Simulation summary

Compound; Space group; Case; experimental value; Method; Remark; Result
K2NaCl3; P-3m1; Cd substituting for Na, 1 in 4; -; PBE0@PBE; -; "calculated widest DOS gap near the Fermi level EF 3.490 eV; calculated energy gap between occupied and unoccupied states 1.593 eV; net spin magnetic moment per cell 0.982 μ_B; largest on-site spin moment 0.251 μ_B"
Ni3 Sn2; Pnma; (100) surface, thickness t = 14.1 Å; -; DFT (LDA); -; electronic density of states near the Fermi level (within about 0.2 eV) 0.715 states/eV per atom
ordered Sn0.75Ge0.25O; -; freestanding sheet; -; DFT (LDA); -; harmonic average of the effective mass of holes over crystal directions 1.053 m₀
Fe2 Ni1; I4/mmm; (110) surface, thickness t = 5.3 Å; -; DFT-PBE; -; magnetization M 2.11 Bohr magnetons per atom
ordered MoS0.5Se1.5; P3m1; neutral native S interstitial (S_i), periodic cell with 24 atoms; -; PBE+D3(BJ); -; maximum host-atom displacement 1.429 Å
trirutile MgTa2O6; -; (001) surface, thickness t = 4.6 Å; -; DFT (LDA); -; electron affinity χ 6.24 eV
ordered Hf0.5Zr0.5Se2; -; freestanding sheet; -; DFT-PBE; -; electron affinity χ 5.08 eV
ordered K0.5Na1.5BaSnO4; P1; -; -; PBE+D3(BJ); doubtful; harmonic average of the effective mass of holes over crystal directions 1.570 m₀
P4 Tl1 Y3 Zn1; P-43m; neutral Zn vacancy (V_Zn), periodic cell with 36 atoms; -; DFT-PBE; -; "mean outward relaxation of the nearest neighbours around the defect 0.214 Å; maximum host-atom displacement 0.214 Å"
Al3 In1 N6 Sc2; P31m; (10-10) surface, thickness t = 9.8 Å; -; DFT (LDA); -; calculated direct band gap 2.140 eV
SC16 GaAs; Pa-3; Te dopant on an As site (Te_As), 6.25% Te doping; -; DFT (LDA); -; calculated energy gap between occupied and unoccupied states 0.000 eV
B19 TiAu; -; (110) surface, thickness t = 6.1 Å; -; DFT-PBEsol; -; magnetization M 0.30 Bohr magnetons per atom
ordered In0.5Al1.5O3; R3; Ge dopant on an Al site (Ge_Al) (site 1 of 3), substituted fraction x = 1/12; -; DFT-PBEsol; doubtful; energy of substitution 5.56 eV
B4 MgO; -; (11-20) surface, thickness t = 6.6 Å; -; DFT-r2SCAN; -; "avg. NN distance rNN 1.916 Å; slab thickness between the outermost nuclei 4.876 Å; smallest interatomic separation 1.896 Å"
C1 Re2; P63/mmc; P dopant on a C site (P_C), substituted fraction x = 1/8; -; DFT-r2SCAN; -; electronic density of states near the Fermi level (within about 0.4 eV) 0.261 states/eV per atom
B3 BeS; -; -; band gap 5.5 eV; DFT-PBEsol; -; calculated E_gap 2.92 eV
LaRu2P2; I4/mmm; (101) surface, 11.4 Å film; -; DFT-PBE; -; surface energy per unit area 1.49 J/m²
hcp Fe; -; (0001) surface, thickness t = 9.5 Å; Fe (Im-3m): mean surface energy 2.1 J/m² (generally measured just below the melting point); DFT (LDA); doubtful; surface energy per unit area 3.58 J/m²
zinc-blende MgTe; -; (110) surface, thickness t = 6.9 Å; -; PBEsol+SOC; -; valence band maximum below the vacuum level 5.57 eV
TaSi4C5; P3m1; -; -; LAK; -; electronic density of states near the Fermi level (within about 0.4 eV) 0.174 states/eV per atom
zinc-blende CdTe; F-43m; -; bulk modulus 42.4 GPa (cubic, 298 K); DFT-PBE; -; incompressibility 36 GPa
Ge1 Mg1 O3; C2/m; (100) surface, thickness t = 5.3 Å; -; DFT-PBEsol; -; valence band maximum below the vacuum level 6.51 eV
Al1 As1 Ga1 N1; P3m1; (11-20) surface, thickness t = 3.6 Å; -; optB88-vdW; -; electron affinity χ 3.51 eV
ordered Sr0.5Ca0.5F2; P4/mmm; neutral Sr vacancy (V_Sr), periodic cell with 48 atoms; -; PW91; -; "net spin magnetic moment per cell 2 μ_B; largest on-site spin moment 0.174 μ_B"